amorphous SiO2 capacitor with TaN(001) electrodes and 4.0 excess O atoms per nm², Ta atom (bonded to 1 O at 1.97 Å and 5 N at 2.13 to 2.40 Å; in the electrode's outer plane) in a stack
functional: r2SCAN ΔSCF
remark: atoms' shifts narrowly missed their lab check; one small model of the interface
Ta 4f binding-energy shift from gaseous TaF5 (Fermi-level reference for the solid, vacuum-level reference for the gas): -11.11 eV
Ta 4f binding energy shift relative to the average peak position in the electrode interior: 0.71 eV